Si dangling bond (backed by three O) with added SH near the interface of SiO2 on Si0.75Ge0.25(110) strained to Si, 4.3 Å into the a-SiO2 from interface 2 by r²SCAN (remark: one site in one model; shallow levels aren't counted; a lower structure may be missing) => stable charge across the gap of Si0.75Ge0.25 0.00 e
a Si vacancy with added 4 H near the interface of HfO2/SiO2 on Si0.75Ge0.25(001) strained to Si, 3.1 Å into the Si0.75Ge0.25 from interface 1, the upper (001) face of Si0.75Ge0.25 against SiO2 by HSE (remark: one site in one model; shallow levels aren't counted) => stable charge across the gap of Si0.75Ge0.25 0.00 e